Calculated properties

Ag12Al5Ga (P-62m)
functional: r2SCAN+rVV10
average volume per atom: 16.3 Å³/atom

CdPSe2S (C2/m)
functional: PET-OMat-S+D3(BJ) (machine-learned potential)
average volume per atom: 23.7 Å³/atom

CaMgCu2P2 (P-3m1)
functional: r2SCAN+D4
average volume per atom: 16.5 Å³/atom

LaNiSnSi (Cmcm)
functional: r²SCAN
average volume per atom: 20.8 Å³/atom

Mg2Al2S3Te2 (P-3m1)
functional: SCAN+rVV10
average volume per atom: 23.9 Å³/atom

Sc2Zr2O7 (C2/m)
functional: HSE06
average volume per atom: 14.7 Å³/atom

Mg4NiAu2 (R-3m)
functional: PBEsol
average volume per atom: 17.8 Å³/atom

Pd10ZnCuBi2 (I4/mmm)
functional: r²SCAN
average volume per atom: 17.0 Å³/atom